[MS-B86bl] Pt3Te2 [R32]: DOS near E_F (about ±0.2 eV) = 0.301 states/eV per atom
[PBEsol] LiZrRuAs [F-43m], on the lattice of LiZrRuSb: DOS near E_F (about ±0.2 eV) = 0.077 states/eV per atom
[SOGGA] YRh3B2 [P6/mmm]: DOS near E_F (about ±0.2 eV) = 0.383 states/eV per atom
[LDA] ScCu2Al3 [P6/mmm]: DOS near E_F (about ±0.2 eV) = 0.289 states/eV per atom
[WC] RhNi [P4/mmm]: DOS near E_F (about ±0.2 eV) = 1.632 states/eV per atom, mean Fermi velocity ⟨v_F⟩ = 3.175 10⁵ m/s
[r2SCAN] Hf2TaNbN4 [P3m1]: DOS near E_F (about ±0.2 eV) = 0.245 states/eV per atom
[r2SCAN] TaMo3 [P4/nmm]: DOS near E_F (about ±0.2 eV) = 0.394 states/eV per atom
[LAK] ZrCo2P2 [P-3m1]: DOS near E_F (about ±0.2 eV) = 0.816 states/eV per atom
[HSE06] AuB [P-3m1]: DOS near E_F (about ±0.2 eV) = 0.252 states/eV per atom, mean Fermi velocity ⟨v_F⟩ = 10.71 10⁵ m/s
[vdW-DF-cx] Lu2SbTe [R3m]: DOS near E_F (about ±0.2 eV) = 0.569 states/eV per atom, mean Fermi velocity ⟨v_F⟩ = 3.745 10⁵ m/s
[HSE12s] B2PSb [C2/m]: DOS near E_F (about ±0.2 eV) = 0.338 states/eV per atom, mean Fermi velocity ⟨v_F⟩ = 11.23 10⁵ m/s
[r2SCAN] Hf2TaNbC4 [I4/mmm]: DOS near E_F (about ±0.2 eV) = 0.276 states/eV per atom
[rev-vdW-DF2] TaSi [Pnma]: DOS near E_F (about ±0.2 eV) = 0.515 states/eV per atom
[r2SCAN] Ta4GaSi [I422], on the lattice of Zr4GaSi: DOS near E_F (about ±0.2 eV) = 0.589 states/eV per atom, isotropically averaged Drude plasma energy = 3.120 eV, ħω_p,ab = 2.290 eV, c-axis Drude plasma frequency = 4.327 eV, direction-averaged ρλ = 18.88 10⁻¹⁶ Ω m², bulk resistivity × MFP, basal plane = 30.93 10⁻¹⁶ Ω m²
[r2SCAN+SOC] LaLuPt2 [Amm2]: DOS near E_F (about ±0.2 eV) = 0.583 states/eV per atom, mean Fermi velocity ⟨v_F⟩ = 4.610 10⁵ m/s
[mTASK] Zr2SSeTe2 [P3m1], on the lattice of Mo2SSeTe2: DOS near E_F (about ±0.2 eV) = 0.739 states/eV per atom